DFT results

* beta-gallium(III) oxide, In-In pair (In(Ga)–In(Ga)), charge 0, on the Ga site with 6 O at 1.94 to 2.07 Å, atom: O with 2 Ga at 1.86 to 2.06 Å and 2 In at 2.16 to 2.20 Å, 2.2 Å from the defect: HSE06 ΔSCF on r²SCAN geometries (remark: such values missed their lab check) O 1s core-level shift relative to the same site in the perfect crystal -0.09 eV, O 1s core-level binding energy shift relative to the average over O sites in the perfect crystal 0.01 eV
* amorphous indium zinc oxide with an atomic In:Zn ratio of 1:2, O atom (neighbours Zn at 2.02 Å (which has 4 O), In at 2.14 Å (6 O), In at 2.18 Å (6 O)), defect-free, quenched sample 5: LAK ΔSCF on r²SCAN geometries (remark: not checked against measurements; a learned potential made the glass) ΔE_B(O 1s) with respect to the pristine-film O average 0.01 eV